Calculated properties

Cu5Zn2Si (space group I4/mmm) was studied in r²SCAN, with independent particles, where its film's extinction coefficient k at 365 nm equals 2.55 and its film's refractive index n at 365 nm equals 2.01.

NdCu3Fe4O12 (space group Im-3, #204) was studied in r²SCAN+U with independent particles and r²SCAN+U's gap, where its spread of the onset of absorption between polarisations equals 0.00 eV, its electronic permittivity by independent particles equals 10.77, its absorption coefficient at 589 nm equals 24.96 per μm and its limiting solar efficiency of a film 30 nm thick equals 20.9 %.

Within r²SCAN+DMFT at 600 K with no U on the anions, Mg$_3$NiO$_4$ (space group Pm$\bar{3}$m, #221) is found to have a photon energy at which an insulator's absorption reaches 5 per μm by DMFT of 4.7 eV, a solar absorptance of a 200 nm film by DMFT of 0.1 %, an absorption coefficient at 633 nm by DMFT of 0.0 per μm, a reflectance at 633 nm by DMFT of 9 % and a gap of the paramagnet in DMFT's optics of 3.5 eV.

Sc$_3$Ni$_4$Ge$_4$ (space group Immm, #71) was studied in r²SCAN with the coupling to phonons, where its Sommerfeld coefficient γ in r2SCAN, with any correction for spin-orbit coupling equals 14.54 mJ/(mol K²).

the PrYCo$_4$ (100) surface (space group F$\bar{4}$3m, #216) was studied in r²SCAN, where its work function equals 3.1 eV.

Within r²SCAN, the ZrSi$_2$O$_6$ (111) surface (space group C2/c, #15) is found to have a surface energy of 1.2 J/m².

Within HSE06, DyTiSbO$_6$ (space group P312, #149) (remark: 4f moments left out) is found to have a magnetic moment of 0.0 μB per atom.

Within Slack's formula on r²SCAN's elastic constants, Ga$_2$SiTe (space group I$\bar{4}$2d, #122) is found to have a lattice thermal conductivity at 300 K by Slack's formula of 7.7 W/(m K).

ZrTiAs$_2$ (space group P6$_3$mc, #186) was studied in r²SCAN, where its shear modulus equals 75 GPa and its Young's modulus equals 189 GPa.

the Mn$_2$Ir (010) surface (space group Cmcm, #63) was studied in r²SCAN, where its surface energy equals 2.3 J/m².

orthorhombic BaSi2 (space group Pnma) was studied in r²SCAN, where its shear modulus equals 21 GPa and its Young's modulus equals 51 GPa.

The (210) surface of ScPdP (space group Pnma) was studied in r²SCAN, where its surface energy equals 1.1 J/m².